DFT results

a near-interface Ga vacancy, SiO2 on the polar faces of GaN (6.0 Å deep in GaN from interface 1, the Ga-polar (0001) face of GaN in contact with SiO2, 4-fold N coordinated) was studied in TASK (remark: one site in one model; the same calculation in HSE06 missed its lab check), where its E(0/-1) − E_V, with E_V of GaN equals 0.90 eV.